Simulation summary

Calculations on Re at the Σ11 (332)[1-10] STGB in bcc Mo (substitutional at the most open Mo site, one solute per 0.93 nm²) with r2SCAN (remark: this method missed its lab check) yield a segregation energy from a substitutional site in bulk Mo (negative if bound) of 0.02 eV.
With r2SCAN, we obtain for Co at the coincidence interface of Mo(110) with Ti-terminated TiN(111) (substituting on the most compressed Mo site, one solute atom per 0.98 nm², matched at 14:13 surface cells, rotated by 0.8°, TiN strained by 0.2% and -2.7%) (remark: not checked against measurements; an idealized interface, with no sites tried inside the TiN) a segregation energy from a substitutional site in bulk Mo (negative if bound) of 0.10 eV.